Calculated properties

When C interstitial at the asymmetric 86° (8 9̄ 1 5)/(4 3̄ 1̄ 1̄5) grain boundary in hcp Ru (MLIP stability rank 71/84 (rank 1 most stable), solute coverage 0.97 atoms/nm²) is calculated with RPBE (remark: not checked against measurements), the segregation energy E_seg, referenced to the lowest-energy site in bulk Ru (negative means segregation is favorable) is -0.24 eV.
We ran r²SCAN on Ir on Si's site in 4H-SiC [P63mc] (4H polytype, hexagonal (h) Si site, charge +1) and found that its minimum principal value of the onsite force-constant tensor Φ_ii of the iridium atom is 23.1 eV/Å², its intermediate principal on-site spring constant k_mid of iridium is 23.1 eV/Å² and its on-site force constant of Ir along the stiffest direction is 23.5 eV/Å².
When a slab model of the orthorhombic Pca21 HfO₂ (010) surface (free-standing, 6 cation layers) (polar c axis, coverage of 2 HCl per 26 Å² on each face) is calculated with r²SCAN+rVV10 (remark: not checked against measurements; sensitive to the arrangement of H; the k-mesh can miss a band edge), the energy from the valence band maximum to the vacuum level (average of both surfaces) is 8.03 eV, the mean electron affinity of the two faces is 3.78 eV and the calculated VBM–CBM gap (counting any surface states) is 4.25 eV.
We ran HSE06+rVV10 on r²SCAN+rVV10 geometries on W adatom on a free-standing 1H-WSe₂ monolayer with a nearest-neighbour Se divacancy in the top layer (remark: not checked against measurements; from below, a trap on the path costs more to leave; leaving the opening costs more; this method shows no barrier at that structure) and found that its permeation barrier through the sheet from the lower side, relative to the adsorption site where the atom lands is -0.27 eV.
We ran HISS + transition-state theory with a kT/h prefactor on the near-interface indium dangling bond (backed by two phosphorus atoms and one oxygen atom) in a stack of Al₂O₃ on indium-terminated InP(001) (0.4 Å into the InP from interface 2, the lower cation-terminated (001) face of InP against Al2O3, total charge 0, reaction: In• + H2O → In-OH + H) (remark: one path at one site in one model; the released atom ends up bonded, not free; the products have a lower arrangement; not checked against measurements) and found that its log10 of the backward rate constant in s⁻¹, including ZPE correction, at 125 °C is 7.6 and its log10 of the backward rate constant in s⁻¹, including ZPE correction, at 400 °C is 10.0.
We ran r²SCAN-D4//ωB97X-D3(BJ) on the gas-phase dissociative ionization e⁻ + ZnMe(OEt) → Zn(OEt)⁺ + CH3 + 2 e⁻ (remark: not checked against measurements) and found that its 0 K thermochemical threshold energy is 11.23 eV.
We ran r²SCAN on a Si dangling bond (backed by two Si and one O) with added OH near the interface of HfO2/SiO2 on Si(001) (0.6 Å beneath the top (001) surface of Si in contact with SiO₂, interface 1) (remark: one site in one model; this method missed its lab check) and found that its O–H interatomic distance, q = 0 is 0.961 Å, its harmonic O–H stretching wavenumber in charge state 0 is 3806 cm^-1, its anharmonic O–H stretch-mode frequency at charge state 0 is 3624 cm^-1, its harmonic O–D stretching frequency, charge state 0 is 2771 cm^-1 and its anharmonic O-D stretch wavenumber at charge state 0 is 2674 cm^-1.
We ran r²SCAN+rVV10//rev-vdW-DF2 on CH₃C(CH₃)NC(CH₃)N* → CH₃C(CH₃)N* + CH₃CN* on Co/Si-terminated CoSi(100) (remark: not checked against measurements; the energy of spin polarization is rev-vdW-DF2's; the slab's lower magnetic state isn't used) and found that its surface reaction energy ΔE, each adsorbate in its own cell is -0.47 eV.
When a Si dopant on a Ge site (Si_Ge) in cristobalite-like GeSe₂ [I4̄2d] (atoms exchanged with reservoirs of the pure elements) is calculated with r²SCAN+rVV10 with HSE06 band edges (remark: not checked against measurements), the defect formation energy with E_F halfway between the VBM and CBM is -0.61 eV and the preferred defect charge q with the electron chemical potential at mid-gap is 0.00 e.
When the gas-phase reaction BiH2I → BiH2 + I is calculated with a collision-limit estimate on ωB97M(2)//PBE0-D3(BJ) (remark: not checked against measurements), the upper-bound log10 k(p→∞) at 200 °C, with k in s⁻¹ is -5.8, the upper-bound log10 k(p→∞) at 300 °C, with k in s⁻¹ is -2.1 and the upper-bound log10 k(p→∞) at 400 °C, with k in s⁻¹ is 0.5.
When Al-substituted SiGe (F-43m, 3.12% Al occupancy on the Ge site, 7.3×10²⁰ cm⁻³) (periodically doped ordered alloy, neutral impurities, r2SCAN cell parameters from before doping, excluding SOC) is calculated with r²SCAN (remark: the same calculation in HSE06 missed its lab check), the m*_h,opt is 0.323 m_e and the bare free-carrier plasmon energy is 1.77 eV.
When *COOH → *CO + *OH on the Si-terminated (112) facet of tetragonal-phase MoSi₂ is calculated with r²SCAN+rVV10//rev-vdW-DF2 (remark: the same calculation in rev-vdW-DF2 missed its lab check), the E_TS − E_IS, with the adsorbed reactant as initial state is 0.82 eV.
When the gas-phase reaction AuCl(CO) → AuCl + CO is calculated with a collision-limit estimate on ωB97M(2)//PBE0-D3(BJ) (remark: not checked against measurements), the upper-bound log10 k(p→∞) at 200 °C, with k in s⁻¹ is -6.1, the upper-bound log10 k(p→∞) at 300 °C, with k in s⁻¹ is -2.0 and the upper-bound log10 k(p→∞) at 400 °C, with k in s⁻¹ is 1.0.
We ran r²SCAN+rVV10 on ZrO₂ with the monoclinic P21/c structure and dual cation substitution by Y (6.25%) and Nb (6.25%) (epitaxially strained to the (001) plane of the polar phase at -2% biaxial strain, in its own lowest-energy orientation, single Zr₂₈Y₂Nb₂O₆₄ SQS) and found that its effective coordination number of Y is 6.7, its mean bond length of yttrium atoms is 2.231 Å, its effective coordination number of Zr is 6.6, its mean bond length of zirconium atoms is 2.124 Å, its effective coordination number of Nb is 6.3 and its mean bond length of niobium atoms is 2.027 Å.
When a single Cu adatom on Co(0001) with Pt in a quarter of its top layer is calculated with r²SCAN+rVV10 (remark: this method missed its lab check on metal adatoms; the added element's arrangement is assumed), the energy of adsorption from the free atom (negative for stable adsorption) is -3.309 eV.
We ran r²SCAN on wz-Al₀.₇₅Sc₀.₂₅N with Zr and compensating vacancies on 6.25% and 2.08% of the cation lattice sites, respectively ((0001) film, equibiaxial strain -2%, one SQS realization, cell contents Al₃₂Sc₁₂Zr₃N₄₈) (remark: not checked against measurements) and found that its c-axis longitudinal speed of sound under open-circuit conditions is 8.90 km s⁻¹.
When Al(dmap)(CH3)2 adsorbed on Ni(111) (dmap: 1-dimethylamino-2-propoxide) is calculated with rev-vdW-DF2, the nearest surface Ni distance from adsorbate O is 2.02 Å, the Al–C bond length in the adsorbate is 1.97 Å, the maximum C–C bond distance in the adsorbate is 1.54 Å, the Al–O bond length in the adsorbate is 1.83 Å, the C–O bond length in the adsorbate is 1.44 Å and the Al–N bond length in the adsorbate is 2.07 Å.
We ran ωB97M-V//ωB97X-D3(BJ) on the gas-phase dissociation RuH(PF3)2⁺ → RuH(PF3) + PF3⁺ (remark: not checked against measurements) and found that its energy of dissociation at 0 K is 5.78 eV.
When the gas-phase reaction Ba(OEt)2 → BaH(OEt) + MeCHO is calculated with r²SCAN-D4//PBE0-D3(BJ) (remark: not checked against measurements), the reaction enthalpy change, ΔH_rxn (298 K) is 232.3 kJ/mol.
We ran r²SCAN on the Al–Sb complex (Al_Si–Sb_Si) in Si (defect charge of 0) (remark: such values missed their lab check; one k-point can split like atoms by about 0.3 eV; the frozen core may make Si's shifts 10 to 20% too large) and found that its mean initial-state Si 2p binding energy shift of 3 atoms at 3.0 Å from the defect centre, relative to the pristine crystal is -0.54 eV, its mean initial-state Si 2p binding energy shift of 3 atoms at 3.2 Å from the defect centre, relative to the pristine crystal is 0.30 eV, its mean initial-state Si 2p binding energy shift of 5 atoms at 4.0 Å from the defect centre, relative to the pristine crystal is -0.04 eV and its mean initial-state Si 2p binding energy shift of 3 atoms at 4.8 Å from the defect centre, relative to the pristine crystal is -0.10 eV.
We ran RPBE//r²SCAN+rVV10 on the reaction Cl* + H* → HCl(g) (recombinative desorption) at the two atoms of one dimer (Ge-Cl and Sn-H) on otherwise hydrogen-terminated Ge(001) 2x1 surface (2.56 nm² slab cell) (remark: r2SCAN+rVV10 missed its lab check on barriers) and found that its activation barrier is 1.34 eV, its backward barrier from the adsorbed products is 0.26 eV and its overall energy barrier including desorption (largest rise from any state to a later one) is 1.34 eV.
We ran rev-vdW-DF2 on penetration of atomic phosphorus into the aluminum-terminated (110) surface of Al₃Ta (1.4 P atoms/nm², from its most stable site on the surface to that 2.15 to 5 Å deep) (remark: not checked against measurements; the saddle leads to a state with a displaced host atom) and found that its zero-point-exclusive overall barrier height is 4.55 eV, its ZPE-corrected barrier minus uncorrected barrier is -0.01 eV and its preexponential factor A at 300 °C is 3.6e+12 s⁻¹.
When Co_Zn at the (111) intrinsic stacking fault in ZnTe [F4̄3m] (defect charge of 0) is calculated with r²SCAN, the magnetic moment of the cobalt atom on the lattice site closest to the fault is 2.41 μB and the local magnetic moment on Co in the bulk-like region away from the fault is 2.40 μB.
When an O atom (neighbours Ga at 1.84 Å (which has 3 O), Zn at 1.97 Å (4 O), In at 2.07 Å (5 O); 2.83 Å from the defect) at an O vacancy (charge +1; the missing O was bonded to 1 In, 1 Ga and 1 Zn; nearest metals Ga at 1.6 Å, Zn at 2.4 Å, In at 3.3 Å, Zn at 3.3 Å and Zn at 3.4 Å) in InGaZnO₄ in a low-density amorphous state at 5.24 g/cm³ is calculated with r²SCAN (remark: not checked against measurements; a learned potential made the glass; this form is never the stable one in HSE06), the contact hyperfine parameter for O-17 is -51.1 MHz, the ¹⁷O HFC tensor principal value of least magnitude is -37.8 MHz, the principal ¹⁷O hyperfine coupling constant of intermediate magnitude is -38.7 MHz and the ¹⁷O hyperfine principal value (largest in magnitude) is -76.7 MHz.
When Ca/Nb co-substituted wurtzite GaN with cation-site fractions of 4.17% Ca and 2.08% Nb (zero stress, single Ga₄₅Ca₂NbN₄₈ SQS, lowest-energy unconstrained switching path found, 48 f.u. reversed) is calculated with PBEsol (remark: not checked against measurements), the polarisation switching barrier is 102.5 meV per formula unit.
We ran r²SCAN+rVV10 on the reaction H(g) + H* → H2(g) (abstraction by a radical) at a surface N atom on H-terminated AlN(0001̄) (θ_H = 0.75 ML, cell area 1.00 nm²) (remark: this method missed its lab check on barriers) and found that its forward reaction barrier from the adsorbed state is 0.29 eV, its apparent activation energy (TS relative to the separated reactants) is 0.22 eV, its backward barrier from the adsorbed products is 0.22 eV and its overall energy barrier including desorption (largest rise from any state to a later one) is 0.29 eV.
When the surface reaction BI* + H* → HI* + B* on the Mo(321) surface is calculated with rev-vdW-DF2 (remark: this method missed its lab check; only an estimate, as no saddle converged; the top lies below the separated reactants or products), the activation barrier from reactants adsorbed at infinite separation is 0.41 eV.
When the surface reaction I2(ads) → 2 I(ads) on Si-terminated PtSi(011) (lattice constants b < a < c) is calculated with harmonic transition-state theory on RPBE//rev-vdW-DF2 (remark: no saddle, as the path falls straight to the products; a reactant or product has no intact minimum), the log10 of the reverse rate coefficient in s⁻¹ per surface site at 300 °C, for unit coverages of the reacting species is 3.4.
We ran RPBE on GeH₄ on clean Ta(110) (coverage 0.81 per nm², reacted: split into GeH (on Ta) and 3 × H (on Ta), 3 Ge-H bonds opened) and found that its minimum Ge-Ta distance between adsorbate Ge and surface Ta is 2.61 Å.
We ran r²SCAN + spin-orbit coupling on rock salt TiC [Fm3̄m] (remark: not checked against measurements) and found that its Fermi surface area (both spin channels included) is 13.1 Å⁻², its average Fermi velocity is 6.94 ×10⁵ m/s and its density of states at the Fermi level is 0.125 states/(eV atom).
When an inhibitor layer of pyrrole (bound by pyrrole → C4H4N* + ½ H2) on clean W(110) (lateral cell area: 1.48 nm²) is calculated with RPBE//r²SCAN+rVV10 (remark: r2SCAN+rVV10 missed its lab check on layers' densities and losses), the incremental reaction energy per molecule from 0 to 0.7 molecules per nm² is -0.54 eV, the incremental reaction energy per molecule from 0.7 to 1.3 molecules per nm² is -0.51 eV, the incremental reaction energy per molecule from 1.3 to 2 molecules per nm² is -0.24 eV, the incremental reaction energy per molecule from 2 to 2.7 molecules per nm² is -0.03 eV, the incremental reaction energy per molecule from 2.7 to 3.4 molecules per nm² is 0.94 eV and the incremental reaction energy per molecule from 3.4 to 4 molecules per nm² is 0.84 eV.
We ran r²SCAN+rVV10 on the reaction N-H* + Si(nPr)Cl3 → N-Si(nPr)Cl2* + HCl (first ligand exchange) on β-Si₃N₄(0001) bearing 6.0 NH₂ groups and 6.0 NH groups per nm² (1.50 nm² slab cell) (remark: not checked against measurements; other bonds change too) and found that its ΔE_rxn from the separated reactants to the separated products is -0.16 eV, its ΔE_rxn from the separated reactants to the adsorbed products, prior to desorption is -1.21 eV and its desorption energy E_des (gaseous product) is 1.05 eV.